Simulation summary

We ran r²SCAN+rVV10 on As₃CsHgZn₃ (Pmm2, #25) and found that its average volume per atom is 24.0 A^3/atom. When WMoIrCu (Pmmm) is calculated with r2SCAN meta-GGA, the average volume per atom is 14.3 A^3/atom. When In2Te (Cmcm) (+1% biaxial strain in the (100) plane) is calculated with vdW-DF-cx, the average volume per atom is 31.0 A^3/atom. We ran SOGGA11 on GePd₅PtSi₂ (Amm2, #38) and found that its average volume per atom is 15.1 A^3/atom. We ran MS-B86bl on GeHf₂Nb (P4/mmm, #123) and found that its average volume per atom is 18.7 A^3/atom. We ran HSE06 hybrid DFT on SeSn₃Te₂ (P3m1, #156) and found that its average volume per atom is 30.8 A^3/atom. We ran r2SCAN meta-GGA on HfZr2Co6Sn3 (Immm) and found that its average volume per atom is 15.2 A^3/atom. When Mg₅O₆Zn (P3̄m1, #164) (20 GPa) is calculated with PET-MAD-S 1.6+D3(BJ) (machine-learned potential), the average volume per atom is 8.4 A^3/atom. We ran PET-MAD-S 1.6+D3(BJ) (machine-learned potential) on NaMg4PAs2 (P4/mmm) and found that its average volume per atom is 22.8 A^3/atom. We ran AM05 on Ge₂La₂NbTi (P4̄m2, #115) and found that its average volume per atom is 22.6 A^3/atom. We ran r2SCAN meta-GGA on Ag₂Ga₃Ta (P4mm, #99) and found that its average volume per atom is 17.0 A^3/atom. When Al₃Ge₂La₃Rh (P6̄2m, #189) is calculated with DFT (PBEsol), the average volume per atom is 21.8 A^3/atom. We ran HSE06 hybrid DFT on CoGe₂IrLu (I4̄m2, #119) ((001) in-plane biaxial strain of -1.5%) and found that its average volume per atom is 15.9 A^3/atom. We ran r2SCAN meta-GGA on Al₂Ga₂N₃Sb (P3m1, #156) (5 GPa) and found that its average volume per atom is 14.0 A^3/atom. We ran HSE06+D3 on AsI₂PTe₂ (Pm, #6) and found that its average volume per atom is 30.6 A^3/atom. When Al₂As₂GaP (P3m1, #156) ((0001) in-plane biaxial strain of +2.4%) is calculated with PBEsol+D3, the average volume per atom is 22.6 A^3/atom.